CdHgZnTe3 (Pmm2) | PBEsol | bulk elastic modulus 44 GPa
PtN<sub>2</sub>O<sub>2</sub> (R-3m) | rev-vdW-DF2 | bulk elastic modulus 42 GPa